DFT results

formula & symmetry & system & method & surface energy σ [J/m²] \\
\hline
BaWO4 (barium tungsten oxide) & P2_1/c & (100)-oriented surface & r²SCAN & 0.45 \\